gas-phase ion-pair formation e⁻ + Ru(allyl)Br(CO)2 → RuBr(CO)2⁻ + allyl⁺ + e⁻
functional: PBE0-D3(BJ)//ωB97X-D3(BJ)
remark: not checked against measurements
thermodynamic threshold energy at 0 K: 7.78 eV

AlSb, Na<sub>Al</sub>
functional: r²SCAN+rVV10 with HSE06 band edges
zero-phonon line energy E<sub>ZPL</sub> for capture of a hole by the defect with charge -2: 0.90 eV
E<sub>rel</sub> (h⁺ capture at q = -2): 0.18 eV
mean energy of the phonons coupled to hole capture by a centre of charge -2: 22 meV
classical hole capture barrier (q = -2): 0.70 eV
PL FWHM (300 K, hole capture, initial charge -2): 0.24 eV

Si, nearest-neighbor Si<sub>i</sub>–B<sub>Si</sub> pair, charge 0, spin 1/2, about Cs symmetry, nucleus: Si with 1 B at 2.02 Å and 3 Si at 2.35 to 2.38 Å, 2.02 Å from the atom with the most spin
functional: PBEsol on HSE06 geometries
remark: this charge is never the stable one
Voronoi atomic spin population ρ: 0.015 electrons

TeF<sub>2</sub>⁻ formation by electron attachment to gas-phase TeF<sub>3</sub> with loss of a neutral fluorine atom
functional: PBE0-D3(BJ)//ωB97X-D3(BJ)
remark: not checked against measurements
thermodynamic threshold energy at 0 K: 0.95 eV

chlorine transfer from adsorbed Ta(NH<sub>3</sub>)Cl<sub>3</sub> to the N-terminated ε-TaN(10-11) surface to form adsorbed Ta(NH<sub>3</sub>)Cl<sub>2</sub>
functional: rev-vdW-DF2
remark: this method missed its lab check
transition-state energy relative to the adsorbed reactant: 0.24 eV

gas-phase reaction Sb(OEt)3 + H2O → Sb(OH)(OEt)2 + EtOH
functional: PBE0-D3(BJ)
remark: not checked against measurements
molar enthalpy of reaction, Δ_rH_m, at 298 K: 1.3 kJ mol⁻¹
entropy of reaction at 298 K and 1 bar: 25 J/(mol K)

polar orthorhombic (Pca21) Hf0.5Zr0.5O2 with Gd on 12.5% of the cation sites, Ti on 6.25% of the cation sites and compensating vacancies on 3.12% of the O sites, stress-free, one quasi-random Hf13Zr13Gd4Ti2O62 cell, single domain, axis 1 the long one and 3 along the polarization as counted from fluorite
functional: r²SCAN
remark: not checked against measurements; the polar phase is strongly distorted
piezoelectric tensor component d<sub>33</sub>: -0.9 pm/V
piezoelectric tensor component d<sub>31</sub>: -1.8 pm/V
piezoelectric tensor component d<sub>32</sub>: -0.7 pm/V
piezoelectric tensor component d<sub>15</sub>: 0.2 pm/V
piezoelectric tensor component d<sub>24</sub>: 10.0 pm/V
substrate-clamped piezoelectric response d33,f along c: -1.66 pm/V

vapor-phase elimination of atomic Cl from TeOCl to give TeO
functional: r²SCAN-D4//ωB97X-D3(BJ)
remark: not checked against measurements
bond dissociation energy (BDE) at 0 K: 2.62 eV